We ran r²SCAN+rVV10 on Sn_1 on clean TiN(100) and found that its distance to the closest N atom at the energetically most favorable site is 2.18 Å, its perpendicular height over the clean surface's highest atom, in the most favorable site is 2.05 Å, its Bader charge at the lowest-energy site is -0.19 e and its magnitude of the adatom's Hirshfeld magnetic moment (spin only) at the lowest-energy site is 0.00 μ_B.